| Compound | Space group | System | Theory | Remark | Result |
|---|---|---|---|---|---|
| (101)-oriented AlBNb4 surface | P4/mcc | 5.8 Å thick film | r2SCAN+rVV10 | - | density of states within about 0.2 eV of the Fermi level 0.848 states/eV per atom |
| (110)-oriented GeNiV surface | Pnma | 7.7 Å thick film | r2SCAN+rVV10 | - | density of states within about 0.2 eV of the Fermi level 0.875 states/eV per atom |
| (101)-oriented Ge2Ni2Sr surface | I4/mmm | 3.8 Å thick film | HISS | doubtful | density of states within about 0.2 eV of the Fermi level 0.264 states/eV per atom |
| Ag4Cu | Cmcm | - | DFT (LDA) | - | density of states within about 0.2 eV of the Fermi level 0.259 states/eV per atom |
| (100)-oriented OSc6Zr2 surface | C2/m | 11.6 Å thick film | DFT (r2SCAN) | - | density of states within about 0.2 eV of the Fermi level 1.041 states/eV per atom |
| AlPd2Sr | Pmmn | - | v2-sregTM | - | density of states within about 0.2 eV of the Fermi level 0.342 states/eV per atom |
| Ca2InIr2 | - | (100)-cut slab, ≈10-Å-thick layer, indices in the ordered crystal's lattice basis | DFT-PBEsol | - | density of states within about 0.2 eV of the Fermi level 0.512 states/eV per atom |
| Y6BS5 | C2/m | (100) surface, 9.4 Å film | DFT-PBEsol | - | density of states within about 0.2 eV of the Fermi level 0.442 states/eV per atom |
| YbCdSn | P-62m | (10-10) surface, 19.4 Å film | DFT (r2SCAN) | doubtful | density of states within about 0.2 eV of the Fermi level 3.106 states/eV per atom |
| InSc2Zr | I4/mmm | - | DFT-PBEsol | - | density of states within about 0.2 eV of the Fermi level 1.221 states/eV per atom; mean Fermi velocity 2.349 10⁵ m/s; shear modulus (Hill average) 39.99 GPa; Young's modulus (Hill average) 102.4 GPa; elastic constant C11 119.0 GPa; elastic constant C12 62.69 GPa |
| (100)-oriented Mo5W7 surface | C2/m | 20.0 Å thick film | DFT (r2SCAN) | - | density of states within about 0.2 eV of the Fermi level 0.587 states/eV per atom |
| Ag2Nb3 | I4/mmm | - | hybrid DFT (HSE06) | - | density of states within about 0.2 eV of the Fermi level 0.529 states/eV per atom |
| (10-11)-oriented LaY4 surface | R-3m | 9.2 Å thick film | DFT (r2SCAN) | - | density of states within about 0.2 eV of the Fermi level 1.888 states/eV per atom |
| BiHfSbZr | - | (11-20)-cut slab, around 10 Å in thickness | DFT (LDA) | - | density of states within about 0.2 eV of the Fermi level 0.696 states/eV per atom |
| Mg3PtPd | Cmcm | (001) surface, 9.1 Å film | optPBE-vdW | - | density of states within about 0.2 eV of the Fermi level 0.373 states/eV per atom |
| (001)-oriented NbSi6Ti2 surface | C222 | 6.6 Å thick film | BEEF-vdW | - | density of states within about 0.2 eV of the Fermi level 0.995 states/eV per atom |
| RbMnSe2 | I-4m2 | (100) surface, 5.9 Å film | DFT (r2SCAN) | doubtful | density of states within about 0.2 eV of the Fermi level 0.282 states/eV per atom |
| Ge2MoSi4Ti2 | - | (001)-cut slab, roughly 13 angstroms thick, using the ordered phase's crystallographic axes, outermost silicon atoms replaced by nickel | DFT (r2SCAN) | - | density of states within about 0.2 eV of the Fermi level 0.827 states/eV per atom |
| (110)-oriented ordered Hf0.5Zr0.5Ga surface | I41md | 6.8 Å thick film | TM | - | density of states within about 0.2 eV of the Fermi level 0.848 states/eV per atom |
| Ti4SnC2P | P-6m2 | - | r2SCAN+D3(BJ)-ATM | - | density of states within about 0.2 eV of the Fermi level 0.320 states/eV per atom |
| Co3ScTi2 | P4/mmm | - | vdW-DF2 | - | density of states within about 0.2 eV of the Fermi level 0.881 states/eV per atom; spin polarisation near the Fermi level 22.41 %; largest spin moment on one atom 0.778 μB |
| MoB | - | (100) film, about 8 Å thick, with Ta for the outermost Mo | DFT-PBEsol | - | density of states within about 0.2 eV of the Fermi level 0.642 states/eV per atom |
| (101)-oriented AlCa4Sn3 surface | I4/mcm | 13.3 Å thick film | r2SCAN+SOC | - | density of states within about 0.2 eV of the Fermi level 0.274 states/eV per atom |
| (11-20)-oriented AsS2Y3 surface | P-3m1 | 7.9 Å thick film | DFT (LDA) | - | density of states within about 0.2 eV of the Fermi level 0.546 states/eV per atom |
| AgIn | P6/mmm | (10-10) surface, 13.1 Å film | hybrid DFT (HSE06) | doubtful | density of states within about 0.2 eV of the Fermi level 0.341 states/eV per atom |
| MnAsS4 | C2/m | sheet, 2 layers | rVV10 | - | density of states within about 0.2 eV of the Fermi level 0.162 states/eV per atom; spin polarisation near the Fermi level 4.52 %; largest spin moment on one atom 2.436 μB |
| (10-10)-oriented C14 Laves phase TaV2 surface | - | 13.1 Å thick film | hybrid DFT (HSE06) | - | density of states within about 0.2 eV of the Fermi level 0.515 states/eV per atom |
| (010)-oriented ordered Ta0.5Nb0.5W3 surface | Imm2 | 9.0 Å thick film | DFT-PBEsol | - | density of states within about 0.2 eV of the Fermi level 0.660 states/eV per atom |
| NiSi | - | (001)-cut slab, ~11 Å thick, outermost Ni replaced by Ir | DFT (r2SCAN) | - | density of states within about 0.2 eV of the Fermi level 0.336 states/eV per atom |
| La8PtAu2 | C2/m | (110) surface, 5.0 Å film | hybrid DFT (HSE06) | - | density of states within about 0.2 eV of the Fermi level 0.955 states/eV per atom |
| AuPt | Cmmm | - | WC | - | density of states within about 0.2 eV of the Fermi level 0.587 states/eV per atom; mean Fermi velocity 6.793 10⁵ m/s |
| (10-11)-oriented IrRh4 surface | R-3m | 4.6 Å thick film | N12 | - | density of states within about 0.2 eV of the Fermi level 1.988 states/eV per atom |